Computed values

OH-terminated α-cristobalite SiO2(101) bearing 4.9 single Si–OH groups per square nanometer, C atom (in C3H9O4Si; bonded to 2 H, O and C) of the adsorbed product of the step O-SiHMe(OEt)* + O3 → O-SiH(OEt)(OOOMe)* (earlier: SiHMe(OEt)2 binds at O-H and loses OEt as EtOH), θ = 0.61 nm⁻² / r²SCAN ΔSCF on r²SCAN+rVV10 geometries (remark: not checked against measurements; the product may have lower forms) / core-level C 1s binding-energy shift (relative to C bonded to 2 H, O and C in gaseous SiHMe(OEt)2): 0.16 eV / initial-state part of the C 1s shift (relative to C bonded to 2 H, O and C in gaseous SiHMe(OEt)2): 0.72 eV / final-state (screening) part of the C 1s shift (relative to C bonded to 2 H, O and C in gaseous SiHMe(OEt)2): -0.56 eV
BSG (Si30B8O72, B:Si = 4:15), reaction Si-O + NH3 → Si-NH2 + H-O of one molecule with one Si-O bond, for one representative 1.61 Å Si–O bond, attacked Si coordinated by 4 O, leaving O by 2 Si, Si–O–Si angle 153° / transition-state theory on r²SCAN+rVV10 (remark: not checked against measurements; the glass is a bond-switching model; other bonds change too; may be several orders of magnitude too high; includes the molecule's move from another atom, where it may react more easily; no tunnelling or back reaction) / log10 of the rate constant in s⁻¹ (once the molecule is beside the bond, 25 °C): -23.2
monoclinic ZrO2, defect pair of niobium replacing zirconium and gallium replacing zirconium (Nb_Zr–Ga_Zr), charge +1, spin 1/2, about C1 symmetry, nucleus: Ga with 6 O at 1.91 to 2.15 Å, part of the defect, 2.15 Å from the atom with the most spin / PBEsol on HSE06 geometries (remark: a lower, rearranged state exists) / quadrupole coupling eQVzz/h of ⁶⁹Ga: 18.2 MHz / net spin on the atom (in its Voronoi cell): -0.007 electrons
rhombohedral LaAlO3, niobium replacing lanthanum (Nb_La) / r²SCAN / distance from the Nb atom to its nearest neighbour, O (charge -1): 2.13 Å / displacement of the Nb atom from the lattice site (charge -1): 0.84 Å